Simulation summary

Within DFT (r2SCAN), Ta₄ZrVN₆ [P6̄, hexagonal] is found to have a DOS within ~0.4 eV of E_F of 0.161 states/eV per atom.

CoGe2 [Cmce] (+3.6% shear strain between [001] and [100]) was studied in DFT (PBEsol), where its DOS within ~0.4 eV of E_F equals 0.449 states/eV per atom, its strain energy equals 4.033 meV per atom and its shearing stress equals 2.570 GPa.